Task: estimate the r2SCAN meta-GGA result for the (20-23) surface plane of ErZnTl (P63/mmc) (top layer Zn, then Er and Tl and, on the other side, top layer Zn, then Tl).
Answer: mean surface energy γ 1.05 J/m2 and mean tensile surface stress τ (in-plane average) 0.8 N/m

Q: What does r2SCAN meta-GGA give for the (10-11) surface plane of ZrMn6GaSn5 (P-6m2) (top layer GaSn, then 3 Mn and, on the other side, top layer 2 Sn, then 2 Mn)?
A: The mean surface energy γ is 1.04 J/m2 and the mean tensile surface stress τ (in-plane average) is 1.0 N/m.

Q: What does r2SCAN meta-GGA give for the (111) surface of SmRh3C (Pm-3m) (ending in C over SmRh3 and, on the other side, ending in SmRh3 over C)?
A: The mean surface energy γ is 1.81 J/m2 and the mean tensile surface stress τ (in-plane average) is 2.3 N/m.

Task: estimate the r2SCAN meta-GGA result for the (101) surface plane of CaCu2Ge2 (I4/mmm) (top layer Ca, then Cu and, on the other side, top layer Cu, then Ge).
Answer: mean surface energy γ 1.18 J/m2 and mean tensile surface stress τ (in-plane average) 0.4 N/m